Simulation summary

| Compound | Case | Theory | Remark | Harmonic normal-mode frequency [1/cm] |
|---|---|---|---|---|
| α-cristobalite SiO2(101) with 4.9 single silanols per nm² | band of the O-H stretch of weakly hydrogen-bonded OH bonded to Si (the lower in wavenumber of 2 such; one mode per cell) at the reacting site before the step O-Hf(C5H5)2Cl* + H2O → O-Hf(C5H5)2(OH)* + HCl (earlier: HfCp2Cl2 binds at O-H and loses Cl as HCl), 1.6 nm² cell | DFT-PBEsol | such values missed their lab check in r2SCAN+rVV10 | 3501 |